Calculated properties

copper gallium selenide (CuGaSe2) (space group No. 115) | derived from AFQMC on cohesion (with the RPA's size correction) | correlation contribution to the cohesive energy 1.65 eV per atom